Calculated properties

| compound | symmetry | case | functional | result |
|---|---|---|---|---|
| monoclinic Ba₂AgIn₂O₆ | C2/m | - | SevenNet-l3i5 (machine-learned potential) | volume 21.1 Å³ per atom |
| Sr3RuO6 | C2/m | -1.5% uniaxial strain along [100], other dimensions held | WC | calculated band gap 0.00 eV |